a silicon dangling bond back-bonded to three oxygen atoms near the interface of SiO₂ with Si₀.₇₅Ge₀.₂₅(110) coherently strained to Si (4.3 Å into the amorphous SiO2 from interface 2, total charge 0, reaction: Si-Cl + H2O → Si-OH + HCl) was studied in RPBE + transition-state theory with a kT/h prefactor (remark: one path at one site in one model; an end point may not be fully relaxed; not checked against measurements), where its lg(kf/s⁻¹), ZPE-corrected, at 125 °C equals -2.0, its lg(kf/s⁻¹), ZPE-corrected, at 400 °C equals 4.3, its log10 kr (s⁻¹, ZPE-corrected, T = 125 °C) equals 6.2 and its log10 kr (s⁻¹, ZPE-corrected, T = 400 °C) equals 9.2.